First-principles data

r2SCAN run on ScPtIn in P-62m, (11-21) surface finished: surface energy = 1.2 J/m^2
r2SCAN run on LaPt2Ge2 in P21/c, (30-2) surface finished: surface energy = 1.1 J/m^2
r²SCAN+rVV10 run on AgCdInS₃ (110) in C222₁, #20 finished: surface energy = 0.6 J/m^2
r2SCAN run on antiperovskite Sc₃InN (210) in Pm-3m, #221 finished: surface energy = 1.9 J/m^2